Computed values

## LiGeBiSe3 (space group P3m1, trigonal), P3m1 atomic arrangement with 50% mixed pairs
PET-MAD-S 1.6 (machine-learned potential) results
energy relative to the P3m1 ordering with 33% unlike pairs: -0.405 meV atom⁻¹

## InAlBAs3 (space group Pm), Pm order with 67% unlike pairs
r²SCAN results
energy relative to the P3m1 ordering with 33% unlike pairs: -24.10 meV atom⁻¹

## Ga3PAsSb (space group P3m1), P3m1 order with 25% unlike pairs
r2SCAN-L results
remark: doubtful: it includes the strain energy of another functional's geometry
energy relative to the P3m1 ordering with 33% unlike pairs: -0.107 meV atom⁻¹

## Sn3S2Se2Te2 (space group P3m1, trigonal), P3m1 atomic arrangement with 0% mixed pairs
HSE06+D3(BJ) results
remark: doubtful: it includes the strain energy of another functional's geometry
energy relative to the P3m1 ordering with 33% unlike pairs: -7.745 meV atom⁻¹

## Pt3SeS3Te2 (space group P3m1), P3m1 order with 17% unlike pairs
HSE06+D3(BJ) results
remark: doubtful: it includes the strain energy of another functional's geometry
energy relative to the P3m1 ordering with 33% unlike pairs: -0.168 meV atom⁻¹

## FeCoRuGe (space group R3m, rhombohedral)
r²SCAN results
remark: doubtful
energy relative to the P3m1 ordering with 33% unlike pairs: 6.099 meV atom⁻¹